First-principles data

crystal	symmetry	case	functional	theoretical direct gap Eg,dir [eV]
Hg1 O6 Sn2 Zn1	No. 146	on the lattice of ZnHgPb2O6	HSE12+SOC	1.966